DFT results

At the PBEsol+DMFT level, Pd2Ni6N (space group Fm-3m) shows a maximum long-time d-shell magnetic moment in the paramagnetic phase of 0.291 μ_B, a maximum equal-time d-shell moment of 1.072 μ_B and a quasiparticle mass enhancement factor m*/mb of 1.917.
According to PBEsol+DMFT, chromium zirconium tantalum carbide (CrZrTaC₃) (space group Imm2) has a maximum long-time d-shell magnetic moment in the paramagnetic phase of 1.825 μ_B and a maximum equal-time d-shell moment of 2.506 μ_B.
According to PBEsol+DMFT, VPd3 (space group Pm-3m) (remark: not the ground state) has a maximum long-time d-shell magnetic moment in the paramagnetic phase of 1.619 μ_B and a maximum equal-time d-shell moment of 2.382 μ_B.
According to PBEsol+DMFT, the (10-10) surface plane of silver chromium telluride (AgCrTe₂) (space group R-3m) (4.5 Å thick) has a maximum long-time d-shell magnetic moment in the paramagnetic phase of 4.612 μ_B and a maximum equal-time d-shell moment of 4.658 μ_B.
At the PBEsol+DMFT level, chlorine substituting for bromine in cesium scandium manganese bromide (CsScMnBr₆) (space group P312) (16.7% Cl substitution) shows a maximum long-time d-shell magnetic moment in the paramagnetic phase of 4.874 μ_B and a maximum equal-time d-shell moment of 4.887 μ_B.
At the PBEsol+DMFT level, Zr3TiN (space group C2/m) shows a maximum long-time d-shell magnetic moment in the paramagnetic phase of 0.198 μ_B, a maximum equal-time d-shell moment of 1.571 μ_B and a quasiparticle mass enhancement factor m*/mb of 1.076.
At the PBEsol+DMFT level, gallium substituting for manganese in calcium manganese selenide (Ca₂MnSe₃) (space group Cmcm) (sublattice concentration 1/6) shows a maximum long-time d-shell magnetic moment in the paramagnetic phase of 4.727 μ_B and a maximum equal-time d-shell moment of 4.757 μ_B.
At the PBEsol+DMFT level, zinc substituting for cobalt in intermetallic Co₂NiAgAl₄ (space group C2/m) (sublattice concentration 1/8) shows a maximum long-time d-shell magnetic moment in the paramagnetic phase of 0.322 μ_B and a maximum equal-time d-shell moment of 1.339 μ_B.